Calculated properties

- intermetallic Zr5RuCu4 [P4/mmm]: DFT (r2SCAN) ε_2^inter(3 eV) 11, ε_2^inter(5 eV) 11